Simulation summary

PBEsol gives a (110)-oriented surface of TiCrMnAl [F$\bar{4}$3m] (slab thickness = 6.3 Å) (remark: doubtful) a workfunction of 4.4 eV.
LDA predicts that a (100)-oriented surface of LaCuAuGe$_{2}$ [I$\bar{4}$m2] (slab thickness = 10.7 Å) has a workfunction of 4.2 eV.
PBEsol predicts that a (100) film of SrB$_{2}$C$_{2}$ (film thickness ca. 8 Å, Miller indices {110} in the underlying tetragonal lattice, Al substitution at the outermost B positions) has a workfunction of 4.2 eV.
r2SCAN predicts that a (10$\bar{1}$0)-oriented surface of Mg$_{3}$IrCu$_{2}$ [P$\bar{3}$m1] (slab thickness = 7.6 Å) has a workfunction of 3.4 eV.